Simulation summary

Q: What does r2SCAN give for the 193Ir Mössbauer resonance in Ni₂Ir (space group I4/mmm, No. 139)?
A: The Ir isomer shift relative to Ir metal is 0.69 mm/s.

Task: estimate the r2SCAN result for Y3AgIn (space group Cmcm).
Answer: distance between the nearest yttrium and silver atoms 3.14 Å and distance between the nearest yttrium and indium atoms 3.18 Å

Q: What does r2SCAN give for TlGaCr2O8 (space group P-3m1)?
A: The electron density-of-states effective mass is 20 mₑ, the effective density of states for electrons at T = 300 K is 2.2e+21 cm⁻³, the energy separation between the two lowest conduction bands is 0.00 eV, the mh* is 2.6 mₑ, the DOS effective mass m*_DOS (holes) is 4.8 mₑ and the effective density of states for holes at T = 300 K is 2.6e+20 cm⁻³.

Q: What does r2SCAN give for taaffeite (Mg₃BeAl₈O₁₆)?
A: The electron density-of-states effective mass is 0.41 mₑ, the effective density of states for electrons at T = 300 K is 6.5e+18 cm⁻³, the energy separation between the two lowest conduction bands is 0.38 eV, the mh* is 6.3 mₑ, the DOS effective mass m*_DOS (holes) is 11 mₑ and the effective density of states for holes at T = 300 K is 9.7e+20 cm⁻³.